Computed values

Ba₃FeO₅ (Pnma, No. 62); r²SCAN+U; max. atomic-sphere spin moment ms: 3.01 Bohr magnetons; min E(other magnetic orders) − min E(altermagnetic orders): -3.3 meV per magnetic atom
AgBa₂In (P4/mmm, No. 123); r²SCAN; R at λ = 450 nm: 51 %; R at λ = 550 nm: 41 %; R at λ = 633 nm: 46 %; R at λ = 650 nm: 49 %
S₄SrY₂ (I-42d, No. 122); r²SCAN shifted to the HSE06 gap; ordinary refractive index at 589 nm: 2.66; RI at 589 nm (along c): 2.65
AuGe₂La₃ (Pnma, No. 62); r²SCAN; average partial charge on lanthanum by Bader partitioning: 1.34 e; average partial charge on gold by Bader partitioning: -1.23 e; average partial charge on germanium by Bader partitioning: -1.39 e
C₈H₂₀F₆N₄O₆PRh₂ (P-1, No. 2); r²SCAN+rVV10; average Bader volume of N: 14.2 Å³; average Bader volume of H: 4.8 Å³; average Bader volume of Rh: 13.0 Å³; average Bader volume of C: 8.1 Å³; average Bader volume of P: 2.1 Å³; average Bader volume of O: 15.2 Å³
LaCr3Ti4O12 (Im-3); r²SCAN+U; interband part of Im ε(ω) at a photon energy of 0.5 eV: 4.4; interband part of Im ε(ω) at a photon energy of 0.75 eV: 4.4; interband part of Im ε(ω) at a photon energy of 1 eV: 1.2; interband part of Im ε(ω) at a photon energy of 1.25 eV: 0.60; interband part of Im ε(ω) at a photon energy of 1.5 eV: 0.92; interband part of Im ε(ω) at a photon energy of 2 eV: 2.1
InMnRh₂ (P4/mmm, No. 123); r²SCAN; magnetic polarization J: 0.89 T; spin polarization at the Fermi level: 12 %
BaMg₂Zn₉ (R-3m, No. 166); r²SCAN; E_f: -0.16 eV per atom